Calculated properties

[DFT-PBEsol] RhSi (P2₁3, #198), complex of one Rh atom on an Si site and one Si vacancy (remark: the same calculation in r2SCAN missed its lab check on diffusion in compounds): migration barrier = 1.02 eV, activation energy of diffusion, formation plus migration (stoichiometric crystal at 300 °C) = 4.10 eV
[B2GP-PLYP-D3(BJ)//ωB97X-D3(BJ)] Ru(CO)₄(N₂)(g) dissociating to Ru(CO)₃(N₂)(g) and CO(g) (remark: not checked against measurements): bond dissociation energy at 0 K = 1.21 eV
[rev-vdW-DF2] solid C8H18Br4Si2 (SMILES CC(C)(C)[Si](Br)(Br)[Si](Br)(Br)C(C)(C)C), molecular crystal, space group P-1, 1 formula unit per primitive cell: mean Si-Br bond length = 2.259 Å, mean Si-C bond length = 1.909 Å, mean Si-Si bond length = 2.371 Å, shortest intermolecular H-H contact = 2.35 Å, shortest intermolecular Br-H contact = 3.01 Å, shortest intermolecular Br-C contact = 3.65 Å
[LAK on r²SCAN geometries] low-density non-crystalline InGaZnO₄ (mass density 5.53 g/cm³), In atom (bonded to 5 O; to 6 O without the defect; 2.45 Å from the defect) at an O vacancy holding one H (charge +1; as H on metal; the missing O was bonded to 3 In and 1 Zn; nearest metals In at 1.8 Å, In at 2.5 Å, In at 2.8 Å, In at 2.9 Å and Zn at 3.0 Å) (remark: such values missed their lab check, which had only other elements; a learned potential made the glass; the sign means little, as η is near 1): quadrupole coupling C_Q of ¹¹⁵In = 264 MHz
[LAK on r²SCAN geometries] amorphous In-Zn oxide (In:Zn = 1:2), In atom (neighbours O at 2.08, 2.10, 2.14, 2.20 and 2.25 Å; nearest metal Zn at 3.11 Å; 5.16 Å from the defect) at an O vacancy (charge +1; the missing O was bonded to 2 In and 2 Zn; nearest metals In at 1.7 Å, Zn at 2.2 Å, Zn at 2.5 Å, In at 2.6 Å and Zn at 2.9 Å) (remark: not checked against measurements; a learned potential made the glass; it may ionize in a larger cell; the isotropic part lacks core polarization; this form is never the stable one in HSE06): isotropic ¹¹⁵In hyperfine coupling = 21.5 MHz, principal ¹¹⁵In hyperfine value (smallest in size) = 21.0 MHz, principal ¹¹⁵In hyperfine value (middle in size) = 21.2 MHz, principal ¹¹⁵In hyperfine value (largest in size) = 22.3 MHz
[ωB97M-V//ωB97X-D3(BJ)] gas-phase dissociative ionization e⁻ + CoCp(C2H4)2 → Co(C2H4)2 + Cp⁺ + 2 e⁻ (remark: not checked against measurements; the double hybrid and the other functionals disagree; spin-contaminated): thermochemical threshold energy at 0 K = 11.05 eV
[r²SCAN+rVV10] associated pair of B-on-Al and Sc-on-Al defects in wurtzite AlN, located at the 180° domain wall with wall plane (101̄0), IDB* zigzag boundary, defect charge q = 0, at (0.333, 0.667, 0) and (-0.333, 0.333, -0.5) in units of the non-polar parent's lattice vectors, sheet density of one defect per 93 Å², wall translated with a flat profile (remark: not checked against measurements): highest overall climb for the wall to pass the defect (easier direction) = 3.241 eV, highest overall climb for the wall to pass the defect (harder direction) = 3.387 eV, barrier for the same area of wall without the defect = 3.109 eV
[ωB97X-D3(BJ)] gaseous AsO2F⁻, doublet, anion of: fluorodioxoarsenic: harmonic wavenumber (mode 1 of 6 in ascending order) = 273 cm-1, harmonic wavenumber (mode 2 of 6 in ascending order) = 284 cm-1, harmonic wavenumber (mode 3 of 6 in ascending order) = 322 cm-1, harmonic wavenumber (mode 4 of 6 in ascending order) = 558 cm-1, harmonic wavenumber (mode 5 of 6 in ascending order) = 874 cm-1, harmonic wavenumber (mode 6 of 6 in ascending order) = 897 cm-1
[r²SCAN+rVV10] perovskite phase of SrZrO₃, P21/c film in (111) orientation, strained -2% along both in-plane directions (remark: not checked against measurements): effective coordination number of Zr = 6, largest displacement of Zr from its ideal site = 0.00 Å, largest displacement of O from its ideal site = 0.47 Å
[HSE06 on r²SCAN+rVV10 geometries] gadolinium-doped Al₀.₇₅Sc₀.₂₅N, hexagonal BN-like polymorph with planarity enforced, 16.7% cation-site doping, zero pressure, one Al₂₈Sc₁₂Gd₈N₄₈ SQS (remark: not checked against measurements): energy relative to the wurtzite phase = 138.8 meV per formula unit
[DFT-PBEsol] rutile TiO₂ supercell (16 formula units) containing 1 oxygen vacancy and 2 Al substituting for Ti, RuO₂-clamped (110) epitaxial film, most stable arrangement identified, space group Cm, ideal rutile axis convention with a ≤ b (remark: not checked against measurements; the rutile cell can't hold a distortion that may lower it; for one orientation of the dopants; the cell is polar, so this may be a frozen ferroelectric's response; undoped rutile TiO2 comes out much too soft; includes local shifts around the defects): ionic polarization from formal charges = 23.2 μC/cm²
[ωB97M-V//r²SCAN+rVV10] amorphous Al2O3 with 7.2 OH per nm², reaction butanal → C4H7O* + H* (as an enolate), 1.11 nm² cell (remark: not checked against measurements; one patch of a glass that a learned potential made; the slab has a lower form): reaction energy (from the separated reactants to the adsorbed products, with the surface annealed) = -0.51 eV
[HISS] O vacancy near where SiO₂ meets the (112̄0) face of 4H-SiC, mixed C/Si coordination (1 C, 1 Si), 0.6 Å inside a-SiO₂ from interface 2 (remark: one site in one model; the same calculation in HSE06 missed its lab check): transition level above valence band of 4H-SiC (+1/0) = 1.59 eV
[transition-state theory on ωB97M-V//r²SCAN+rVV10] amorphous HfO2 with 6.7 OH per nm², reaction O-H* + SiMe2(nBu)(NMe2) → O-SiMe2(nBu)* + HNMe2 (SiMe2(nBu)(NMe2) = butyl(dimethylamino)dimethylsilane), 1.19 nm² cell, gas at 10 Pa (remark: not checked against measurements; one patch of a glass that a learned potential made): Arrhenius activation energy of desorption of the gaseous product (250 °C) = 0.74 eV, log10 of the rate constant of desorption of the gaseous product in s⁻¹ (250 °C) = 9.4
[PBEsol ΔSCF on HSE06 geometries] orthorhombic Hf₀.₅Zr₀.₅O₂(100) film on an amorphous SiO₂ substrate, Hf atom (bonded to 6 O at 1.93 to 2.31 Å; 2.0 Å from the defect's centre; 1.4 Å into the orthorhombic Hf0.5Zr0.5O2 from the interface) at an O vacancy (charge 0; 1.8 Å into the orthorhombic Hf0.5Zr0.5O2 from the interface) in a stack (remark: atoms' shifts narrowly missed their lab check; one small model of the interface; the alloy is an ordered stand-in; the frozen core made Hf's shifts 21% too large in test molecules): core-level Hf 4f binding-energy shift (relative to the same atom without the defect) = -0.50 eV, initial-state part of the Hf 4f shift (relative to the same atom without the defect) = -0.05 eV, final-state (screening) part of the Hf 4f shift (relative to the same atom without the defect) = -0.45 eV
[harmonic transition-state theory on RPBE//rev-vdW-DF2] step Ti(CH₃)Cl₃* + H* → TiCl₃* + CH₄* on the Al-terminated γ-TiAl(110) surface (remark: a much lower path may exist): log10 of the forward rate constant in s⁻¹ (200 °C, per site at unit coverages) = 0.0, log10 of the forward rate constant in s⁻¹ (300 °C, per site at unit coverages) = 2.4, log10 of the forward rate constant in s⁻¹ (400 °C, per site at unit coverages) = 4.0
[r²SCAN+rVV10] Bi-doped m-HfO₂ (P21/c), 12.5 cat% Bi, with 3.12% compensating O vacancies, zero pressure, one Hf₂₈Bi₄O₆₂ SQS: effective coordination number of Bi = 5.2, mean bond length of Bi = 2.254 Å, effective coordination number of Hf = 6.4, mean bond length of Hf = 2.118 Å, effective coordination number of O = 3.3, mean bond length of O = 2.129 Å
[r²SCAN+rVV10] α-cristobalite SiO₂(101) surface with 4.9 single silanol groups per nm², band of the Si-O stretch of O bonded to Hf and Si (mixed with the Hf-O stretch of O bonded to Hf and Si; one mode per cell) at the reacting site after the step O-HfCl3* + H2O → O-HfCl2(OH)* + HCl (earlier: HfCl4 binds at O-H and loses Cl as HCl), 1.6 nm² supercell (remark: not checked against measurements; the product may have lower forms): infrared intensity (per cell, field normal to the surface) = 170 km/mol
[DFT-PBEsol] Σ3 (551̄)//(117) asymmetric [11̄0] tilt grain boundary in cubic diamond Si (remark: not checked against measurements; may not be converged; may depend on the cell's size): work of separation = 2.46 J/m²
[r²SCAN + Landauer transport] Ti at the Σ5 (210)[001] symmetric tilt grain boundary in bcc Mo, substituting for Mo, 1.13 solute atoms per nm² (remark: this method missed its lab check on pure metals' clean boundaries; the solute hardly binds there; the solute's site lies off the boundary plane; may not be converged): specific resistance added to the clean boundary's = 0.034 fΩ m², specific resistance = 0.980 fΩ m², mean electron reflection probability = 54.3 %, Landauer conductance per area = 0.5540 ×10¹⁵ S/m²
[r²SCAN with semicore states] amorphous ternary oxide containing gallium and zinc in a mole ratio of 1 to 1, Ga atom (bonded to 4 O at 1.81 to 1.96 Å), sample 1, generated by quenching, no defect introduced (remark: such values missed their lab check; a learned potential made the glass): quadrupole coupling C_Q of ⁷¹Ga = 26.6 MHz
[DFT-r2SCAN] amorphous Ga-Zn oxide (Ga:Zn = 2:1), Ga atom (bonded to 4 O at 1.80 to 1.87 Å) (the lower in coupling of 2 such), defect-free, quenched sample 1 (remark: such values missed their lab check; a learned potential made the glass): quadrupole coupling C_Q of ⁷¹Ga = -13.4 MHz, field-gradient asymmetry η = 0.52
[transition-state theory on optB88-vdW//r²SCAN+rVV10] hydroxylated monoclinic ZrO₂ (1̄11) surface with a bridging OH density of 4.5 nm⁻², reaction O-H* + Ru(PhEt)(Et-chd) → O-Ru(Et-chd)(PhEt·H)* (Ru(PhEt)(Et-chd) = (1-ethyl-1,4-cyclohexadiene)(ethylbenzene)ruthenium), 10 Pa gas pressure, 1.33 nm² cell (remark: r2SCAN+rVV10 missed its lab check on sticking probabilities; a higher saddle may lie on the way; a lower path may exist; with estimated vibrations): log10 of the rate constant of the reaction from the adsorbed state in s⁻¹ (250 °C) = -7.5
[optB88-vdW//rev-vdW-DF2] an adlayer of CH3O on Si-terminated NiSi2(111), 1.15 nm² cell (remark: not checked against measurements; the surface itself rearranges): mean formation energy per adsorbate (8.7 per nm², against CH4(g), H2O(g) and H2(g)) = 0.03 eV, mean formation energy per adsorbate (9.5 per nm², against CH4(g), H2O(g) and H2(g)) = 0.13 eV